Within HSE06 on r²SCAN+rVV10 geometries, a free-standing Hf₀.₅Zr₀.₅O₂ slab (parent phase: monoclinic P21/c, orientation: (110), cation layers: 8) (Hf and Zr in alternate planes, with 1 × (O replaced by NH) on each face per 38 Å² cell) (remark: not checked against measurements; sensitive to the arrangement of H; the k-mesh can miss a band edge) is found to have an ionisation energy on the higher-vacuum-level side of 6.05 eV, a depth of the valence band maximum below the lower of the two surface vacuum levels of 6.02 eV, an electron affinity of the surface with the higher vacuum level of 1.30 eV, an electron affinity (E_vac − EC), lower-E_vac surface of 1.26 eV and a calculated bandgap energy (counting any surface states) of 4.76 eV.
Within r²SCAN+rVV10, an antipolar o-ZrO₂ (001) film (Pbca, freestanding, 6 cation layers thick) (indexed on a 10.1 × 5.3 × 5.1 Å cell, with 5 H2O taken up on each face per 53 Å² cell) (remark: the same calculation in HSE06 missed its lab check; some molecules are loosely bound and turn easily; sensitive to the arrangement of H; the k-mesh can miss a band edge) is found to have a bulk-based ionization potential (IP) of the surface with higher E_vac of 6.60 eV and a bulk-based ionization potential (IP) of the surface with lower E_vac of 5.56 eV.
Within r²SCAN+rVV10, a substrate-free HfO₂ film 6 cation layers thick, cut parallel to the (112) plane of the tetragonal P42/nmc crystal (indexed on a 3.6 × 3.6 × 5.2 Å cell, bare, held to its symmetry) (remark: the same calculation in HSE06 missed its lab check; keeps its phase only while its symmetry is held; the k-mesh can miss a band edge) is found to have an ionisation energy from the bulk band edge (mean of both faces) of 6.35 eV.